- pre-reaction complex of the gas-phase oxidative addition Mo(CH2CHCHCH2)2 + NH3 → MoH(CH2CHCHCH2)2(NH2), triplet: ωB97X-D3(BJ) N-H distance (bond that the reaction breaks) 1.01 Å, N-H Mayer bond order (bond that the reaction breaks) 0.96, Mo-N distance (bond that the reaction forms) 2.25 Å, Mo-N Mayer bond order (bond that the reaction forms) 0.38, Mo-H distance (bond that the reaction forms) 2.76 Å, Mo-H Mayer bond order (bond that the reaction forms) 0.00